gaseous NiCl2(NH3)⁺, doublet, cation of: amminedichloronickel
functional: ωB97M-V//ωB97X-D3(BJ)
remark: a ground state's spin is unsure; spin-contaminated
electronic energy of the quartet relative to the doublet: 0.04 eV

gaseous W(PF3)2⁻, doublet, anion of: bis(trifluorophosphine)tungsten
functional: r²SCAN-D4//ωB97X-D3(BJ)
electronic energy of the quartet relative to the doublet: 0.23 eV

gaseous W(CO)2(NH3)⁻, doublet, anion of: amminedicarbonyltungsten
functional: PBE0-D3(BJ)//ωB97X-D3(BJ)
electronic energy of the quartet relative to the doublet: 0.15 eV

gaseous Rh(O)H⁻, doublet, anion of: hydridooxorhodium
functional: PBE0-D3(BJ)//ωB97X-D3(BJ)
remark: a ground state's spin is unsure
electronic energy of the quartet relative to the doublet: 0.13 eV

gaseous Ru(EtCp), name: (ethylcyclopentadienyl)ruthenium
functional: r²SCAN-D4//ωB97X-D3(BJ)
electronic energy of the quartet relative to the doublet: 0.35 eV

gaseous MoOCl(OEt)⁻, doublet, anion of: chloro(ethoxo)oxomolybdenum
functional: B2GP-PLYP-D3(BJ)//ωB97X-D3(BJ)
electronic energy of the quartet relative to the doublet: 0.37 eV

gaseous RhF5⁻, doublet, anion of: rhodium pentafluoride
functional: r²SCAN-D4//ωB97X-D3(BJ)
electronic energy of the quartet relative to the doublet: 0.35 eV

gaseous PdO2⁻, doublet, anion of: palladium dioxide
functional: r²SCAN-D4//ωB97X-D3(BJ)
remark: a ground state's spin is unsure
electronic energy of the quartet relative to the doublet: -0.05 eV

gaseous BiBr⁻, doublet, anion of: bismuth monobromide
functional: PBE0-D3(BJ)//ωB97X-D3(BJ)
electronic energy of the quartet relative to the doublet: 0.15 eV

gaseous Ti(NH2)(NMe2)⁻, doublet, anion of: amido(dimethylamido)titanium
functional: ωB97M-V//ωB97X-D3(BJ)
electronic energy of the quartet relative to the doublet: 0.43 eV

gaseous Hf(EtCp)(NMe2)⁻, doublet, anion of: (dimethylamido)(ethylcyclopentadienyl)hafnium
functional: PBE0-D3(BJ)//ωB97X-D3(BJ)
electronic energy of the quartet relative to the doublet: 0.23 eV

gaseous RuO2(OH), name: hydroxodioxoruthenium
functional: r²SCAN-D4//ωB97X-D3(BJ)
electronic energy of the quartet relative to the doublet: 0.40 eV

gaseous W(OMe)4⁻, doublet, anion of: tetramethoxotungsten
functional: PBE0-D3(BJ)//ωB97X-D3(BJ)
electronic energy of the quartet relative to the doublet: 0.27 eV

gaseous RuOI2⁻, doublet, anion of: diiodooxoruthenium
functional: r²SCAN-D4//ωB97X-D3(BJ)
electronic energy of the quartet relative to the doublet: 0.09 eV

gaseous ZrCl2⁻, doublet, anion of: zirconium dichloride
functional: ωB97M-V//ωB97X-D3(BJ)
electronic energy of the quartet relative to the doublet: 0.38 eV

gaseous Co(MeCp)2, name: bis(methylcyclopentadienyl)cobalt
functional: PBE0-D3(BJ)//ωB97X-D3(BJ)
electronic energy of the quartet relative to the doublet: 0.23 eV